DFT results

Q: What does r²SCAN+rVV10 give for a surface O atom (bonded to 2 Al; 4.9 Å below the adsorbate-free surface's top heavy atom) beside reacted ZrCp(NMe2)3 (turned into C11H24N3Zr (with H from the slab, on O)) on non-crystalline Al₂O₃ carrying 7.2 OH per nm² of surface (coverage = 0.45/nm2) (remark: one small patch, and a learned potential made the glass; the surface is metastable, as it has a lower form; other products may be lower)?
A: The shortest bond length O-Al is 1.70 Å and the longest bond length O-Al is 1.72 Å.